DFT results

an isolated Cu adatom on TiN(111) with O adsorbed at full coverage on the would-be N sites of the next layer was studied in r²SCAN+rVV10 (remark: an idealized termination), where its closest O separation at the energetically most favourable adsorption site equals 2.02 Å, its adatom height at the lowest-energy site, relative to the outermost atom of the clean surface equals 1.14 Å, its Bader charge q in the most favorable site equals 0.80 e and its adatom local spin magnetic moment, magnitude, by Hirshfeld analysis at the energetically most favorable site equals 0.00 μB.